DFT results

Pca2₁ Hf0.5Zr0.5O2 with 12.5% Tb on cation sites, compensated by vacancies on 3.12% of O sites (stress-free, one quasi-random Hf14Zr14Tb4O62 cell, single domain, axis 1 the long one and 3 along the polarization as counted from fluorite) was studied in HSE06 (remark: not checked against measurements), where its piezoelectric charge coefficient (d31) equals 0.9 pm/V, its piezoelectric charge coefficient (d32) equals -2.8 pm/V, its piezoelectric charge coefficient (d15) equals 2.8 pm/V and its piezoelectric charge coefficient (d24) equals 8.6 pm/V.
Within HSE06, polar orthorhombic (Pca21) Hf0.5Zr0.5O2 with La on 18.8% of the cation sites and compensating vacancies on 4.69% of the O sites (stress-free, one quasi-random Hf13Zr13La6O61 cell, single domain, axis 1 the long one and 3 along the polarization as counted from fluorite) (remark: not checked against measurements; the polar phase is strongly distorted) is found to have a piezoelectric charge coefficient (d31) of -2.5 pm/V, a piezoelectric charge coefficient (d32) of -1.0 pm/V, a piezoelectric charge coefficient (d15) of -4.2 pm/V and a piezoelectric charge coefficient (d24) of 7.4 pm/V.
Within PBEsol, wurtzite-type GaN with lithium substituted on 12.5% and titanium on 25% of the cation sites (stress-free, one quasi-random Ga30Ti12Li6N48 cell, single domain) (remark: the same calculation in r2SCAN+rVV10 missed its lab check) is found to have a piezoelectric charge coefficient (d31) of -3.5 pm/V and a piezoelectric charge coefficient (d15) of -2.1 pm/V.
Within LDA, Pca2₁ ZrO2 with 18.8% Al on cation sites, compensated by vacancies on 4.69% of O sites (stress-free, one quasi-random Zr26Al6O61 cell, single domain, axis 1 the long one and 3 along the polarization as counted from fluorite) (remark: not checked against measurements; the polar phase is strongly distorted) is found to have a piezoelectric charge coefficient (d31) of 4.5 pm/V, a piezoelectric charge coefficient (d32) of -3.0 pm/V, a piezoelectric charge coefficient (d15) of 4.5 pm/V and a piezoelectric charge coefficient (d24) of 25.1 pm/V.